First-principles data

We ran vdW-DF3-opt2 on defect chalcopyrite CdAl2S4 (I-4) and found that its ΔE_f is -1.11 eV atom⁻¹.
When Na2PbGeSe4 (Cm) is calculated with HSE06, the ΔE_f is -0.77 eV atom⁻¹.
When MgHg3S4 (P-43m) is calculated with TM, the ΔE_f is -0.45 eV atom⁻¹.
When Rb3AgBr2 (I4/mmm) is calculated with HSE06, the ΔE_f is -1.22 eV atom⁻¹.
When BaCdOSe (P6_3mc) is calculated with rMS-RPBEl, the ΔE_f is -1.62 eV atom⁻¹.
We ran LDA on In3SnPb2Sb3 (R3) (remark: doubtful: it includes the strain energy of another functional's geometry) and found that its ΔE_f is 0.02 eV atom⁻¹.
We ran MS1 on RbNaCa2P2 (P4mm) and found that its ΔE_f is -0.80 eV atom⁻¹.
When MgHgO2 (Pmmn) is calculated with MACE-MPA-0 (machine-learned potential), the ΔE_f is -1.51 eV atom⁻¹.